First-principles data

* gas-phase protolysis CoCp2 + HCl → CoCpCl + CpH: ωB97M-V//ωB97X-D3(BJ) (remark: this method missed its lab check on transition metals' reaction enthalpies) ΔrH(298 K) -6.3 kJ mol⁻¹, ΔGr at 1 bar and 100 °C -26.0 kJ mol⁻¹, ΔGr at 1 bar and 200 °C -30.9 kJ mol⁻¹, ΔGr at 1 bar and 300 °C -35.6 kJ mol⁻¹, ΔGr at 1 bar and 400 °C -40.1 kJ mol⁻¹
* pseudomorphic Ru on fcc Co(100): RPBE (remark: the same calculation in r2SCAN+rVV10 missed its lab check on wetting) energy per atom to add ML 1, referenced to strain-free bulk metal (negative if wetting) 0.49 eV, ΔEf (ML 2) per atom vs. unstrained bulk metal 0.52 eV, ΔEf (ML 3) per atom vs. unstrained bulk metal 0.39 eV, formation energy of the first monolayer per unit area, from the bulk metal and the bare substrate 1.25 J/m2, binding energy per atom of the first monolayer relative to free atoms (positive = bound) 5.48 eV, E_buried − E_overlayer per film atom, for the first monolayer under the top substrate layer 0.13 eV
* (10-10) surface of β-Si3N4 with NH2 and NH coverages of 4.5 and 4.5 nm⁻², surface N atom (bonded to H and Si, and to Hf of the adsorbate; donating an H bond to N; level with the adsorbate-free surface's top heavy atom) beside the adsorbed product of the step N-H* + Hf(NMe2)4 → N-Hf(NMe2)3* + HNMe2, adsorbed at a surface density of 0.76 × 10¹⁴ per cm²: r²SCAN on r²SCAN+rVV10 geometries (remark: the product may have lower forms) ground-state Bader charge of N -1.81 e, Bader charge of N with the core hole (hole charge included) -1.46 e
* amorphous SiO2 with 4.1 OH/nm², full inhibitor layer of benzotriazole (bound by benzotriazole + OH* → C6H4N3* + H2O), 1.45 nm² slab cell, inhibitor loading 2.1 molecules/nm²: r²SCAN+rVV10 (remark: one patch of a glass that a learned potential made; the full layer is unfavourable at 200 °C and 100 Pa; the slab has a lower form) top of the occupied states of the slab on the absolute (vacuum) energy scale -5.72 eV, slab CBM vs. vacuum -2.69 eV
* beta-Ga2O3 [C2/m, no. 12], C_O, charge 0, on the O site with 3 Ga at 1.84 to 1.94 Å, atom: Ga with 5 O at 1.96 to 2.21 Å and 1 C at 1.97 Å, 2.0 Å from the defect: r2SCAN ground-state Bader charge of Ga 1.81 e, Δq_Bader(Ga) relative to the pristine bulk -0.19 e
* V_O + N near the interface of a-SiO2 on a-InGaZnO4, in the amorphous InGaZnO4, 1.2 Å away from interface 2: r2SCAN (remark: one site in one model; includes a wider rearrangement of the stack; a lower structure may be missing; not checked against measurements) binding energy Eb referenced to an isolated N atom, positive for a bound state, for the Fermi level at the valence band maximum of amorphous InGaZnO4 1.23 eV, N binding energy with EF at midgap of a-InGaZnO4 (free-atom reference, positive = bound) 3.01 eV
* AlCl3 precursor or reactant on an unpassivated monoclinic HfO2(-111) surface, undissociated, 0.76 molecules/nm²: r²SCAN+rVV10 (remark: not checked against measurements) adsorption energy using one-half the total energy of free Al2Cl6 as the zero -2.88 eV
* low-density amorphous structure of InGaZnO4 at 4.75 grams per cubic centimetre, O atom (bonded to 2 In and 2 Zn; 2.97 Å from the defect) at an O vacancy (charge +2; the missing O was bonded to 1 In and 3 Zn; nearest metals In at 2.0 Å, Zn at 2.0 Å, Zn at 2.3 Å, Zn at 3.1 Å and Zn at 3.2 Å): HSE06 on r²SCAN geometries (remark: such values missed their lab check; a learned potential made the glass; the sign means little, as η is near 1) ¹⁷O quadrupole coupling C_Q (eQV_zz/h) 2.66 MHz
* the gas-phase dissociative electron attachment e⁻ + Nb(NH2)5 → Nb(NH2)4 + NH2⁻: r²SCAN-D4//ωB97X-D3(BJ) (remark: not checked against measurements) thermodynamic threshold (T = 0 K) 2.25 eV
* Lu/Ta co-substituted Pca2₁ HfO2 (Lu on 3.12% of cation sites, Ta on 3.12% of cation sites), unstressed, one Hf30LuTaO64 SQS, uniform polarization inversion, polar → tetragonal → reversed polar: PBEsol (remark: the same calculation in r2SCAN+rVV10 missed its lab check; real films switch at far lower fields) ideal coercive field from the steepest point of the switching energy profile, forward 18.5 MV/cm, homogeneous-switching coercive field from the path's steepest slope, backward 18.5 MV/cm
* Nb2O5 glass, one He atom: PBE0-D3(BJ) on r²SCAN+rVV10 geometries (remark: not checked against measurements; a learned potential made the glass) energy barrier for permeation from the gas phase to the highest saddle point on the most favourable path through the glass, median across 5 simulation cells 0.53 eV, migration barrier from the lowest-energy site to the highest saddle point on the most favorable path through the glass, median across 5 simulation cells 0.56 eV
* wurtzite GaN, Rh_i, charge-state-specific ground-state geometry: HSE06 (remark: not checked against measurements) variation in defect formation energy with Fermi level at the top of the valence band, charge state -1, isotropic volume change of -1.5% 410 meV, variation in defect formation energy with Fermi level at the top of the valence band, charge state -1, isotropic volume change of +1.5% -397 meV, formation enthalpy change of the defect in charge state -1 with -2% equibiaxial strain in the (001) plane, Fermi energy at the valence-band edge 858 meV, formation enthalpy change of the defect in charge state -1 with +2% equibiaxial strain in the (001) plane, Fermi energy at the valence-band edge -969 meV, change in defect formation energy at -1% strain under uniaxial stress along [100] for charge state -1, most favorable orientation, Fermi level at the VBM 41 meV, change in defect formation energy at +1% strain under uniaxial stress along [100] for charge state -1, most favorable orientation, Fermi level at the VBM -222 meV